F-43m ZnTe(110) on F-43m InP(110) by r2SCAN+rVV10 with dielectric-dependent hybrid r2SCAN band edges -> valence band offset (film relative to the substrate) 0.21 eV
rhombohedral RbErO₂(101̄4) grown on cubic LiAlSi(110) by r2SCAN+rVV10 with HSE06 band edges (remark: 4f levels left out) -> valence band offset (film relative to the substrate) -3.08 eV, conduction band offset (film relative to the substrate) 1.55 eV